## Ca and Zr co-doped wurtzite AlN (16.7% and 16.7% of cation sites, respectively), (0001) layer, +2% biaxial strain, one quasi-random Al32Ca8Zr8N48 structure, lowest polarization-inversion path found with no constraint on the path, 48 formula units
DFT-r2SCAN results
remark: not checked against measurements
ΔEsw (switching barrier): 37.6 meV per formula unit

## La,P-codoped polar orthorhombic HfO2 (Pca2₁) with 3.12% La and 3.12% P on the cation sites, zero external stress, single Hf30LaPO64 SQS cell, lowest-lying free (unconstrained) switching path found, 32-f.u. cell
DFT-PBEsol results
remark: not checked against measurements
ΔEsw (switching barrier): 22.1 meV per formula unit